Ba2ZrTiO6 (space group P4/mmm), +2% uniaxial strain along [001]; r2SCAN+rVV10 (remark: doubtful); hole effective mass (harmonic mean over directions): 1.424 mₑ
ScInAlN3 (space group I4mm); PBEsol; formation energy from the elements: -1.0 eV per atom
BaCl2 (space group Pnma), (100)-plane biaxial strain: -2.25%; rSCAN; calculated minimum direct band gap: 5.319 eV
CoPd2Pt (space group P2/m); PBEsol; mean distance between the platinum site and the 12 closest atoms: 2.693 angstrom